According to RPBE//rev-vdW-DF2, the bond scission of adsorbed CH3C(CH3)NCHCH that gives CH3CCH3* and CHCHN* on the Si-terminated (111) surface of NiSi2 has a barrier height from the adsorbed reactant to the transition state of 0.54 eV. According to rev-vdW-DF2, the reaction Ta(NH3)Br3* → Ta(HBr)(NH2)Br2* on N-terminated ε-TaN(10-11) (remark: this method missed its lab check; only an estimate, as no saddle converged) has a barrier height from the adsorbed reactant to the transition state of 1.90 eV. According to r2SCAN+rVV10//rev-vdW-DF2, the reaction AlH(EtCp)* → AlH* + (EtCp)* on Al/Ir-terminated IrAl(110) (remark: the same calculation in rev-vdW-DF2 missed its lab check) has a barrier height from the adsorbed reactant to the transition state of 0.50 eV. According to RPBE//rev-vdW-DF2, the reaction NH3* → NH2* + H* on Ru(0001) precovered with 1.3 dmbd per nm² (1.59 nm² cell, dmbd: 2,3-dimethylbutadiene) has a barrier height from the adsorbed reactant to the transition state of 1.32 eV and a reverse E_a relative to isolated adsorbed products of 1.38 eV. At the r2SCAN+rVV10//rev-vdW-DF2 level, the dissociation of adsorbed SiBr3I into adsorbed SiBr2I and adsorbed Br on the Si-terminated (021) surface of C49-TiSi2 (indexed with a < c < b) (remark: the same calculation in rev-vdW-DF2 missed its lab check) shows a barrier height from the adsorbed reactant to the transition state of 0.30 eV and an apparent activation barrier, referenced to the gas-phase reactant of -0.18 eV. According to RPBE//rev-vdW-DF2, the reaction CoCp(CO)* → Co(Cp)* + CO* on Si-terminated CoSi2(111) has a barrier height from the adsorbed reactant to the transition state of 0.40 eV. According to RPBE//rev-vdW-DF2, the reaction Rh(EtCp)(CO)2* → Rh(CO)2* + (EtCp)* on Rh(111) (remark: it probably has a faster way to split; DFT didn't follow the whole path) has a barrier height from the adsorbed reactant to the transition state of 0.88 eV and an apparent activation barrier, referenced to the gas-phase reactant of -0.48 eV. At the r2SCAN+rVV10//rev-vdW-DF2 level, the reaction WO(CH3)F3* → WOF3* + CH3* on W(110) (remark: the same calculation in rev-vdW-DF2 missed its lab check) shows a barrier height from the adsorbed reactant to the transition state of 0.54 eV. According to RPBE//rev-vdW-DF2, the surface reaction CH2CH* → C2H2* + H* on the Si-terminated IrSi(011) surface (axes b < a < c) has a barrier height from the adsorbed reactant to the transition state of 1.17 eV. According to RPBE//rev-vdW-DF2, the dissociation of adsorbed AlClI into adsorbed AlI and Cl on the Al/Ni-terminated NiAl(110) surface has a barrier height from the adsorbed reactant to the transition state of 0.54 eV. At the r2SCAN+rVV10//rev-vdW-DF2 level, *Ir(CH2CHCH) → *Ir + *CH2CHCH on Ir(211) (remark: the same calculation in rev-vdW-DF2 missed its lab check) shows a barrier height from the adsorbed reactant to the transition state of 0.81 eV. According to rev-vdW-DF2, the decomposition of surface-bound Si2H6 to surface-bound SiH3SiH2 and hydrogen adatom on Mo(111) (remark: this method missed its lab check; it probably has a faster way to split) has a barrier height from the adsorbed reactant to the transition state of 0.04 eV and an apparent activation barrier, referenced to the gas-phase reactant of -1.98 eV.